Simulation summary

* CaAuGa₆ (P4/mmm, #123), +1.5% biaxial strain parallel to (001): PBEsol (remark: doubtful: the k-mesh, or the interpolation on it, may be too coarse) N(E) within ~0.2 eV of E_F 0.300 states/eV per atom